Computed values

1. WSe2–MoSe2 bilayer stacked AbA–CbC with the upper MoSe2 layer rotated in plane by 180°, sites labeled bottom to top, uppercase for anions, layers strained to the same lattice parameter, carriers induced equally by top and bottom gates, Fermi-Dirac occupations at 300 K, frozen geometry: rev-vdW-DF2 with spin-orbit coupling (remark: not checked against measurements) electronic free energy relative to AbA BaB stacking with 3×10¹³ holes per cm² 25.35 meV per unit cell, electronic free energy relative to AbA BaB stacking with 1×10¹³ holes per cm² 25.20 meV per unit cell, electronic free energy relative to AbA BaB stacking with 0.3×10¹³ holes per cm² 25.23 meV per unit cell, electronic free energy relative to AbA BaB stacking with no carriers 25.26 meV per unit cell, electronic free energy relative to AbA BaB stacking with 0.3×10¹³ electrons per cm² 25.38 meV per unit cell, electronic free energy relative to AbA BaB stacking with 1×10¹³ electrons per cm² 25.64 meV per unit cell